Relaxed structures from a DFT study of the reaction MoOCl4* → MoOCl3* + Cl* on Si-terminated Mo3Si(110) precovered with 14.8 H per nm²

They can include metastable forms and reference structures, such as a clean host or a free molecule. Learned potentials proposed many of the starting structures, and made any amorphous part.

A slab (H20Mo48Si24), relaxed in rev-vdW-DF2 with the first 32 atoms held:
92
Lattice="11.9807 0 0 -3.9936 11.2955 0 0 0 25" pbc="T T F"
Si 5.99 0 6
Si 9.984 1.412 6
Si 1.997 2.824 6
Si 5.99 4.236 6
Si -1.997 5.648 6
Si 1.997 7.06 6
Si 5.99 8.472 6
Si -1.997 9.884 6
Mo 0.499 0.706 6.865
Mo 3.494 0.706 6.865
Mo -0.499 3.53 6.865
Mo 8.486 3.53 6.865
Mo 4.493 6.354 6.865
Mo 7.488 6.354 6.865
Mo 0.499 9.178 6.865
Mo 3.494 9.178 6.865
Mo 7.987 0.706 7.729
Mo 5.99 2.118 7.729
Mo 3.994 3.53 7.729
Mo 1.997 4.942 7.729
Mo 0 6.354 7.729
Mo -1.997 7.766 7.729
Mo 7.987 9.178 7.729
Mo 5.99 10.589 7.729
Mo 1.498 2.118 8.594
Mo 10.483 2.118 8.594
Mo 6.489 4.942 8.594
Mo 9.485 4.942 8.594
Mo 2.496 7.766 8.594
Mo 5.491 7.766 8.594
Mo -1.498 10.589 8.594
Mo 1.498 10.589 8.594
Si 3.989 1.408 9.425
Si 7.999 2.831 9.423
Si -0.009 4.24 9.41
Si 3.99 5.668 9.429
Si 7.984 7.048 9.402
Si -0.013 8.47 9.441
Si 4.014 9.887 9.441
Si 7.982 11.282 9.471
Mo 9.474 0.639 10.346
Mo 6.559 0.762 10.306
Mo 5.422 3.453 10.303
Mo 2.534 3.625 10.305
Mo 1.399 6.323 10.314
Mo -2.511 9.109 10.298
Mo 6.513 9.222 10.342
Mo -1.455 6.411 10.356
Mo 2.014 0.733 11.133
Mo 0.011 2.137 11.125
Mo 9.977 3.534 11.122
Mo 7.981 4.939 11.121
Mo 5.98 6.354 11.129
Mo 1.99 9.176 11.066
Mo 0.026 10.609 11.134
Mo 3.978 7.755 11.161
Mo 7.526 2.225 12.022
Mo 4.413 2.051 12.13
Mo 0.384 4.771 12.138
Mo 3.564 5.024 12.101
Mo 8.375 7.591 12.063
Mo 4.372 10.471 12.228
Mo 7.599 10.695 12.238
Mo -0.425 7.869 12.42
H 3.294 0.426 12.537
H 0.642 0.957 12.544
H 8.707 3.745 12.5
H 4.703 6.615 12.524
H 0.735 9.425 12.526
H -0.742 3.242 12.553
H 7.294 6.087 12.557
H 3.312 8.892 12.555
Si -2.136 9.708 12.643
Si 6.06 0.223 12.729
Si 2.1 2.987 12.733
Si 5.893 4.095 12.699
Si 1.92 6.811 12.709
Si 9.887 1.204 12.864
Si -1.928 5.769 12.907
Si 6.102 8.585 12.895
H 3.198 10.634 13.64
H 0.899 7.707 13.708
H -1.065 9.039 13.739
H -3.295 10.342 13.706
H 11.02 0.039 13.759
H 8.441 7.694 13.784
H 0.319 4.856 13.863
H -0.94 7.103 13.879
H 4.809 10.485 13.891
H 9.927 1.927 14.18
H 9.663 5.245 14.252
H 5.769 8.064 14.259
